Computed values

Compound, Space group, Case, Method, Remark, Calculated Eg [eV], observed
In3GaAl2P6, "C222, #21", -, evGW@r²SCAN, -, 2.18, -
ScCrFe2C, "P4/mmm, #123", -, HSE03, -, 0.00, -
Rh3Te4, C2/m, -, HSE06, -, 0.00, "band gap = 0 eV (Cr3S4 type, metallic, no gap)"
NbPt2Se3Te3, P3m1, -, HSE06+D3(BJ), -, 0.00, -
BaBi2, "Cmcm, #63", -, r²SCAN+SOC, -, 0.00, -
MgHg4S3Te2, "R3m, #160", -, HSE06, -, 0.00, -
Hf2NbSe2Te4, "P3m1, #156", -, MN12-SX, -, 0.00, -
4H-ZnS, P63mc, +1% biaxial strain in the (11-20) plane, DD-PBE0, -, 3.19, "unstrained ZnS (4H, P63mc): band gap = 3.85 eV"
PtP, R-3m, -, HSE12, -, 0.00, -
C6H11AuCl2S3, "P212121, #19", "ε_[001] = +2%, uniaxial", DD-RSH-CAM, -, 6.34, -
ZrTi4Ir, "C2/m, #12", -, HSE06, -, 0.00, -
Ru4CuAl5, "P4/mmm, #123", -, r²SCAN, -, 0.00, -
CaTiPb2O6, F-43m, -, OFR2, -, 2.03, -
Fe2PtB2, "P4/mbm, #127", using the Fe2NiB2 cell parameters, PBEsol+SOC, -, 0.00, -
TiVS2Se2, P-6m2, -, PBEsol+DMFT, -, 0.00, -
Ti4SnSiC2, "P-6m2, #187", "ε_[11-20] = +1%, uniaxial", v2-sregTM, -, 0.00, -
In3GaSb4, I-42m, "+2% uniaxial strain along [110], other dimensions held", r²SCAN, -, 0.00, -
Hf5S6Te4, "P3m1, #156", +2.25% (0001) biaxial strain, vdW-DF-cx, doubtful: the gap is so narrow that the bands may be crossed or inverted, 0.02, -
Cd6S2SeTe3, "Cm, #8", +1% (001) biaxial strain, GW (G0W0@r²SCAN), -, 1.30, -
Ge3Si3C2, Pm, +0.5% biaxial strain in the (001) plane, GFN1-xTB (tight binding), -, 0.00, -
K2TaAlO6, "P4/mmm, #123", "P4/mmm ordering, 67% unlike pairs", PBEsol, -, 0.00, -
CB4Cl6O, "R3m, #160", sheared by +1.5% between the [0001] and [11-20] axes, rMS-RPBEl, -, 4.50, -
anti-Ruddlesden–Popper Ca4As2O, -, "+1.5% equibiaxial strain in (100), other strain components zero", DD-r²SCANH, -, 2.24, -
Hf3NiC, "Cmcm, #63", -, HSE06, -, 0.00, -
Ge2Si, P63/mmc, -, WC, -, 0.00, -
C4H7I2NS2, Cc, at 5 GPa, HSE06+D3(BJ), -, 3.29, -
Ag2Mn2TiSe6, "P-31m, #162", -, HSE06, -, 0.00, -
beta-trisilicon tetranitride, -, "ε_[0001] = -2.4%, uniaxial", PBEsol, -, 4.34, unstrained Si3N4 (amorphous): band gap = 5.0 eV (approximate value)
MnGa2BiO8, "Cmmm, #65", using the MnGa2SbO8 cell parameters, LDA, -, 0.00, -
Cu2PbTe3, Imm2, -, HSE06, -, 0.00, -
Sn5STe4, "Imm2, #44", 6 GPa, HSE12s, -, 0.00, -
LaIrPtSi2, "P4/nmm, #129", -, PBEsol+SOC, -, 0.00, -